Calculated properties

trigonal Th2NAsO [No. 156] | r2SCAN+D3(BJ)-ATM | static dielectric constant κ 24.5
KLiCdO2 [P3m1] | DFT (PBEsol) (remark: doubtful) | static dielectric constant κ 10.4
BaCu2O2 [I41/amd] | DFT (r2SCAN) | static dielectric constant κ 14.7
monoclinic NaLiZnSeS [No. 8] | DFT (PBEsol) | static dielectric constant κ 10.1
MgTlF3 fluoroperovskite | DFT (r2SCAN) | static dielectric constant κ 14.5
tetragonal Cs2PoBrCl5 [No. 107], (100) biaxial strain, ε = +3% | r2SCAN+D3(BJ)-ATM | static dielectric constant κ 7.1
BeHgS2 [Cm], +1.5% biaxial strain in the (001) plane | DFT (PBEsol) (remark: doubtful) | static dielectric constant κ 14.0
monoclinic CaLi2SiSTe3 [No. 8] | DFT (PBEsol) (remark: doubtful) | static dielectric constant κ 14.3
Ba2H2Br3Cl [Pm] | DFT (r2SCAN) | static dielectric constant κ 8.3
monoclinic Mg2Ta2O7 [No. 12] | DFT (PBEsol) | static dielectric constant κ 14.0
monoclinic Li4Zn4AsP3 [No. 8] | DFT (PBEsol) (remark: doubtful) | static dielectric constant κ 20.7
monoclinic Ca2SnF8 [No. 12], +1.5% shear deformation between [010] and [001] | DFT (PBEsol) | static dielectric constant κ 8.0
hexagonal LuAuO2 [No. 194] | r2SCAN+D3(BJ) | static dielectric constant κ 11.2
trigonal LaPbSbO6 [No. 149] | DFT (PBEsol) | static dielectric constant κ 15.7
rhombohedral K3AuSeS [No. 161] | DFT (PBEsol) | static dielectric constant κ 6.9
trigonal AlSiCN [No. 156] | DFT (PBEsol) | static dielectric constant κ 10.0
ScCdAlO4 [R3m] | DFT (PBEsol) | static dielectric constant κ 13.9
trigonal BaBiPO6 [No. 149] | r2SCAN+D3(BJ) | static dielectric constant κ 12.2
Sr4SSe3 [P4/mmm] | DFT (PBEsol) | static dielectric constant κ 11.8
rhombohedral cadmium cyanamide [No. 166], (0001) biaxial strain, ε = +0.5% | DFT (r2SCAN) | static dielectric constant κ 11.2
cubic BaSrAuSb [No. 216] | DFT (PBEsol) (remark: doubtful) | static dielectric constant κ 34.9
hexagonal SrCaOTe [No. 186] | DFT (r2SCAN) | static dielectric constant κ 10.9
RuP4 [C2221] | DFT (PBEsol) | static dielectric constant κ 23.9
cubic calcium indate [No. 227] | DFT (r2SCAN) | static dielectric constant κ 9.3
tetragonal B3N2P [No. 119] | DFT (PBEsol) | static dielectric constant κ 9.8
monoclinic ordered Sr0.2Ca0.8O [No. 12] | DFT (r2SCAN) | static dielectric constant κ 15.4
beta-Ge3N4 [P63/m], -2% biaxial strain in the (10-10) plane | DFT (r2SCAN) | static dielectric constant κ 9.4 [experiment: Ge3N4 (amorphous): static permittivity 8 (CVD film)]
cubic Al3BN4 [No. 215] | DFT (PBEsol) | static dielectric constant κ 9.9
triclinic Li2Ga2SeSTe2 [No. 1] | DFT (PBEsol) | static dielectric constant κ 9.6
rhombohedral ordered Mg0.6Zn0.4S [No. 160], constrained to the Cd3Zn2S5 lattice | DFT (r2SCAN) | static dielectric constant κ 8.1
Mg3CdO4 [Pmmm], +0.75% uniaxial strain along [100] | r2SCAN+D3(BJ) | static dielectric constant κ 15.6
2H-YCuO2 [No. 194], +1.6% axial strain along [0001] at fixed cross-section | DFT (r2SCAN) | static dielectric constant κ 10.6